optB88-vdW gives ZnSiN2 (11-20) (space group R3m) (film thickness 6.1 Å) an ionization potential of 5.8 eV.
PBEsol gives Si5C (1 0 0) (space group I-4m2) (H-passivated thin film, t = 7.1 Å) a CBM depth below vacuum of 4.0 eV.
PBE+D3(BJ) gives HgZnSe2 (space group P3m1) a computed VBM–CBM gap of 0.0 eV.
PET-MAD-S 1.6 (machine-learned potential) predicts that WMo3 (space group Immm) has an enthalpy of formation of 0.0 eV/atom.
AM05 predicts that SrCa (1 1 0) (space group P4/mmm) (film thickness 8.6 Å) has a computed VBM–CBM gap of 0.0 eV.
As measured, AlAs (F-43m) has an electron affinity of 3.5 eV (300 K). PBEsol predicts that the (11-20) surface of wurtzite AlAs (space group P63mc) (8.0 Å film) has a CBM depth below vacuum of 3.9 eV.
r²SCAN gives ScIn3O6 (space group R3) a computed VBM–CBM gap of 2.8 eV.
PBEsol predicts that Zr substituting for Y in YCoGa5 (space group P4/mmm) (1 in 4) has a DOS near E_F (about ±0.4 eV) of 0.345 states/eV per atom.
PBEsol predicts that Zn2NCl (0 1 0) (space group Pna21) (film thickness 3.6 Å) has an ionization potential of 5.7 eV.
When ZrO2 (tetragonal, P42/nmc) is measured, the mean surface energy is 0.9 J/m² (nanostructure, surface enthalpy, nanocrystalline samples, area from XRD crystallite size, oxide melt solution calorimetry). PBEsol gives ZrO2 (1 0 0) (space group P42/nmc) (film thickness 10.8 Å) a surface energy σ of 1.2 J/m².
MACE-MPA-0 (machine-learned potential) gives Al2Ga2MgZnO8 (space group Imm2) an average volume per atom of 10 Å³ per atom.
SevenNet-l3i5 (machine-learned potential) gives MgZr2O5 (0 0 1) (space group Cmcm) (film thickness 15.6 Å) a surface energy σ of 1.4 J/m².
PBE predicts that Au3AgIn (space group P3m1) (remark: without LO-TO splitting) has a highest-frequency Γ mode without LO–TO splitting of 142 cm^-1.
BLYP predicts that the (010) surface of Ta2TiC3 (space group Immm) (8.9 Å film) has a DOS near E_F (about ±0.2 eV) of 0.264 states/eV per atom.
MACE-MPA-0 (machine-learned potential) gives NiAgIn4 (space group I422) a Hill-averaged shear modulus G_H of 16.22 GPa, a Hill-averaged Young's modulus of 44.58 GPa, a c11 of 90.81 GPa, a c12 of 51.93 GPa, a c13 of 41.65 GPa and a c33 of 81.36 GPa.
LDA predicts that TiAl (11-20) (space group P-6m2) (film thickness 10.1 Å) has a vacuum work function of 3.7 eV.
r²SCAN gives AlBNAs (0 1 0) (space group Cm) (film thickness 3.9 Å) a DOS near E_F (about ±0.2 eV) of 0.434 states/eV per atom.
rev-vdW-DF2 predicts that the neutral V_Te defect (next to 3 Sc) in ScGe2SbTe5 (space group P3m1) (36-site supercell) (remark: doubtful) has a total spin magnetic moment of the cell of 0.454 μB and a largest local magnetic moment (spin contribution) of 0.072 μB.
r²SCAN predicts that Sr substituting for K in K2SbNbO6 (space group Pmm2) (1 in 8) has a substitutional energy of -2.8 eV.
PBE+D3(BJ) predicts that Hf2Se3S (space group Cm) has an average volume per atom of 24 Å³ per atom.
r²SCAN+D4 predicts that MgCdS2O8 (space group Amm2) has an electron effective mass m* of 0.49 m0.
SCAN gives a 2D sheet of W3Se4S2 an enthalpy of formation of -0.6 eV/atom.
PBE predicts that In2AlPAs2 (space group Cm) has a unit-cell edge length a of 13.92 Å, a unit-cell edge length b of 4.212 Å and a c of 5.954 Å.
r²SCAN gives NbWCN (11-20) (space group P3m1) (film thickness 8.7 Å) a vacuum work function of 4.4 eV.